Compound; Symmetry; Case; Functional; Remark; Result
CdSe4Zn3; R3m; -2.4% (11-20) biaxial strain; PET-OMAD-S (machine-learned potential); without LO-TO splitting; highest zone-center phonon frequency 243 cm-1
Hg3Mg2Se5; R3m; -; SevenNet-0 (machine-learned potential); -; lowest optical phonon at the zone centre (negative if imaginary) 17.42 cm⁻¹
F6RbTa; Fm-3m; uniaxial strain ∥ [001]: +1%; DFT (r2SCAN); without LO-TO splitting; highest zone-center phonon frequency 691 cm-1
MgN2Ti; R-3m; +2% (0001) biaxial strain; revM06; -; theoretical smallest direct gap 4.347 eV
PbSe2Zn; P63mc; -; PET-OMAD-S (machine-learned potential); -; formation energy -0.4 eV/atom
CuHfSc; P4/nmm; -; DFT-PBEsol; -; phonon-limited resistivity at 300 K 56 μΩ cm
ScInS3; P21/m; -; PET-OMat-S+D3(BJ) (machine-learned potential); -; volume 24 Å³/atom
Ag2BeSe4Sn; I-4; -; MACE-MPA-0 (machine-learned potential); -; "elastic constant C44 22.05 GPa; Poisson's ratio (Hill average) 0.346; longitudinal speed of sound in a polycrystal 3.568 km/s; transverse speed of sound in a polycrystal 1.730 km/s; elastic Debye temperature 197.8 K"
Rh3Sn; Pm-3m; -; DFT (r2SCAN); -; formation energy -0.2 eV/atom
Ag2AlTi; Fm-3m; -; PET-OMAD-S (machine-learned potential); -; "shear modulus (Hill average) 28.09 GPa; Young's modulus (Hill average) 78.05 GPa; elastic constant C11 124.6 GPa; elastic constant C12 114.3 GPa; elastic constant C44 70.88 GPa; Poisson's ratio (Hill average) 0.390"
MgPb4S5; R-3m; -; hybrid DFT (HSE06); -; "lattice constant a 4.101 Å; lattice constant c 50.93 Å; density 6.807 g/cm³; mean distance to the nearest neighbour 2.888 Å; shortest distance from Mg to its first shell of neighbours 2.729 Å; longest distance from Mg to its first shell of neighbours 2.729 Å"
CaNa2SSnTe3; Cm; +1% (100) biaxial strain; hybrid DFT (HSE06); -; theoretical band gap 1.8 eV
AlCu4Y; F-43m; -; PET-MAD-S 1.6 (machine-learned potential); -; bulk modulus 103 GPa
Mo4S3Se7Sn; P3m1; -; r2SCAN+rVV10; -; lowest optical phonon at the zone centre (negative if imaginary) 16.14 cm⁻¹
Ga2Al2BSb5; R3m; -; PET-OMat-S (machine-learned potential); -; "elastic constant C44 27.82 GPa; Poisson's ratio (Hill average) 0.259; Vickers hardness (empirical estimate) 4.505 GPa; longitudinal speed of sound in a polycrystal 4.346 km/s; transverse speed of sound in a polycrystal 2.478 km/s; elastic Debye temperature 270.7 K"
InIrPd; C2/m; -; MACE-MPA-0 (machine-learned potential); -; volume 17 Å³/atom